DFT results

amorphous ternary oxide containing indium and gallium in a mole ratio of 1 to 5, Ga atom (neighbours O at 1.81, 1.82, 1.86 and 1.92 Å; nearest metal Ga at 2.76 Å; 2.17 Å from the defect) at an O vacancy (charge +2; the missing O was bonded to 1 In and 2 Ga; nearest metals Ga at 2.2 Å, In at 2.3 Å, Ga at 2.7 Å, Ga at 2.9 Å and Ga at 3.3 Å) / LAK on r²SCAN geometries (remark: such values missed their lab check; a learned potential made the glass; the sign means little, as η is near 1) / ⁷¹Ga QCC (C_Q) 21.4 MHz / quadrupolar asymmetry parameter ηQ 0.98
amorphous ternary oxide containing gallium and zinc in a mole ratio of 5 to 1, Ga atom (bonded to 5 O; 3.49 Å from the defect) at an O vacancy with one H 2.1 Å away (charge -1; as H on metal; the missing O was bonded to 3 Ga; the metals nearest to the vacant site are Ga at 1.5 Å, Ga at 1.7 Å, Ga at 2.5 Å, Ga at 3.5 Å and Zn at 3.5 Å) / LAK on r²SCAN geometries (remark: such values missed their lab check; a learned potential made the glass; metals trap two of the electrons; the sign means little, as η is near 1) / ⁷¹Ga QCC (C_Q) -11.3 MHz